formula & symmetry & system & theory & remark & result \\
\hline
Au & Fm-3m & substitutional Sc impurity & DFT-r2SCAN & not checked against measurements & heat of solution of Sc from bulk scandium -2.54 eV \\
surface reaction CH3O* → HCHO* + H* over η2-CuAl(001) (Al/Cu termination, b < c < a setting) & - & - & optB88-vdW//rev-vdW-DF2 & the same calculation in rev-vdW-DF2 missed its lab check & activation energy (E_a) relative to the adsorbed reactant state 1.46 eV \\
zinc-blende InP & F-43m & As on In's site, charge +2 & HSE06 (partly with r²SCAN force constants) + T-matrix & not checked against measurements; the defect's scattering is probably a little low; a charged defect's resonance can depend on the cell's size & lowest frequency of resonant phonon scattering, identified from phase shifts, sharp or broad 3.0 THz \\
Ni3Si & Pm-3m & La on Ni's site, rich limits set by the pure elements or spontaneous vacancies, ignoring other compounds & RPBE on r²SCAN geometries & not checked against measurements & dissolution energy of La from bulk La (Ni-rich) 3.63 eV; dissolution energy of La from bulk La (Si-rich) 3.06 eV \\
N-on-O substitutional defect near the amorphous SiO2/amorphous InGaZnO4 heterointerface & - & interface 1, depth 2.5 Å into a-InGaZnO4, CN(Ga) = 1, CN(In) = 1, CN(Zn) = 1 & DFT-r2SCAN & one site in one model; shallow levels aren't counted; includes a wider rearrangement of the stack; a more oxidized form may be more stable; its depth differs with its charge & stable charge state at the VBM of amorphous InGaZnO4 5 e; q at E_F = E_CBM of amorphous InGaZnO4 -1 e \\
monoclinic HfO2 & P2_1/c & N at the O position complexed with Ta at the Hf position, oxygen site having 3 hafnium neighbours, mean distance 2.08 Å, excess of spin-up over spin-down worth 1 μB at charge +3 and 0 μB at charge +2, charge +3 relaxed to a metastable form & DD-r²SCAN & one charge is never the lowest (negative U); the pair isn't bound at some charges; such values missed their lab check & energy released on relaxing charge state +3 from the equilibrium geometry of charge state +2 to its own 1.36 eV; Huang–Rhys factor in charge state +3, starting from the geometry of charge state +2 34; ħω_eff, charge state q = +3, along the +3/+2 configuration coordinate 35 meV; energy released on relaxing charge state +2 from the equilibrium geometry of charge state +3 to its own 1.39 eV; Huang–Rhys factor in charge state +2, starting from the geometry of charge state +3 34; ħω_eff, charge state q = +2, along the +3/+2 configuration coordinate 36 meV \\
cubic Y2O3 & Ia-3 & N on O's site, charge +4, C1 symmetry, local vibrational mode: the 2nd highest of 3, an asymmetric O-N-O stretch & PBEsol at r²SCAN's lattice & its lab check passed, but had no case like this & harmonic frequency 919 1/cm \\
non-crystalline LaAlO3 & - & one N2 molecule, at one cell's bottleneck, in a ring of 5 Al and 5 O atoms, centred 1.68 Å from the nearest atom of the undisturbed glass, closest contact N to O 2.39 Å & r²SCAN on r²SCAN+rVV10 geometries & not checked against measurements; a learned potential made the glass; bonds of the glass change & bottleneck energy of the easiest permeation path through the glass, relative to the permeant in vacuum 2.93 eV; diffusion barrier (highest point on the lowest-barrier path through the glass, relative to the lowest-energy site) 1.98 eV \\
uncovered TiN(100) substrate & - & one impact of a neutral 35 eV Ar atom, 0° incidence, targeted 0.1 Å from the highest atom, which is N, passing 0.10 Å from N level with the top and 0.10 Å from Ti 2.2 Å under the top, 0 K slab, z positive into the surface from the host's highest atom & r²SCAN molecular dynamics & one trajectory, not a mean & potential energy change ΔV at 37.2 fs along the trajectory 18.80 eV; potential energy change ΔV at 63.5 fs along the trajectory 23.07 eV; potential energy change ΔV at 100.1 fs along the trajectory 13.88 eV; potential energy change ΔV at 113.6 fs along the trajectory 11.52 eV; potential energy change ΔV at 124.9 fs along the trajectory 10.22 eV; potential energy change ΔV at 146.8 fs along the trajectory 11.36 eV \\
O interstitial in amorphous In-Ga-Zn-O (In:Ga:Zn = 3:2:1) & - & mean over 3 sites with 1 In + 2 Ga around the defect's anion & DFT-HSE06 & a learned potential made the glass; not checked against measurements; it may sooner change its charge at some sites; a lower hop is often missed & lowest single-hop barrier (charge -2, the spare oxide ion moves on) 0.87 eV \\
interstitial H in amorphous Ga2O3 & - & - & DFT-HSE06 & a learned potential made the glass; the activation energy is too high, to judge by measurements & standard deviation over samples of the long-range migration barrier from the deepest site, charge +1 0.19 eV \\
clean Pt(111) & - & ordered monolayer of the alkyne C10H18 (R-C≡CH → RCC* + ½ H2, R = octyl), coverage 5 molecules nm⁻², 1 per surface cell & r²SCAN+rVV10 on rev-vdW-DF2 geometries & this kind of calculation missed its lab check; such changes were mostly too negative & ΔΦ -2.30 eV \\
AlNb3 & Pm-3n & isolated 1.01 nm thick (110) slab, atomic layers: 11, termination: Nb on Al (both faces), unrelaxed first interlayer spacing: 0.92 Å, temperature: 300 K, current direction: [1-10] & PBEsol + non-self-consistent spin-orbit coupling on rescaled r²SCAN geometries & not checked against measurements; functionals differ widely on its moments & ballistic Landauer conductance per width 8.20 G₀/nm; specific ballistic conductance G_b/A 0.633 ×10¹⁵ S/m²; (G_bal/A)/(G_bal/A)_bulk 0.676; conductivity relative to bulk at the same constant relaxation time 0.519 \\
CoSi2 & - & (597) surface, fluorite structure, unreconstructed, terrace ending in a whole Si-Co-Si layer, vicinal to (111), second lowest-energy edge termination in PBEsol at midway chemical potentials, whose least coordinated atom is Si with 5 neighbours, stoichiometric & DFT-PBEsol & not checked against measurements & WF 4.95 eV \\
Ru & P6_3/mmc & ordered alloy formed by replacing 1 out of every 16 Ru atoms with In, charge-neutral Ru15In cell with P-6m2 symmetry, under [0001] uniaxial tensile stress, remaining stresses zero & DFT-r2SCAN & run without spin, though a magnetic state lies lower at the highest stress & deformation energy ΔE at 15% strain in tension 276.3 meV/atom; deformation energy ΔE at 17.5% strain in tension 335.7 meV/atom \\
otherwise H-covered Si(001)-2×1 & - & band of the Si-O stretch of OH bonded to Si (mixed with the bend of OH bonded to Si; motion of the slab's own bonds; the lower in wavenumber of 2 such; one mode per cell) at the reacting site after the step H2O(g) → OH* + H* (at the two atoms of one dimer (bare Si and bare Ge)), 2.4 nm² cell & rev-vdW-DF2 & not checked against measurements; the product may have lower forms & infrared intensity per cell for polarization perpendicular to the surface 81 km/mol \\